{"compound": "KNaCeTeO6", "space_group": "R3", "method": "r²SCAN+rVV10", "density [g/cm³]": 4.61, "energy above competing phases [meV/atom]": 122, "cohesive energy [eV/atom]": 4.76}
{"compound": "rhombohedral Sb3O3(BO3)", "space_group": "R3", "method": "r²SCAN+rVV10", "formation energy [eV/atom]": -1.63}